GGA-PBE run on Pb₂SrCl₆ (space group I4/mmm) finished: electron effective mass m* = 1.02 m₀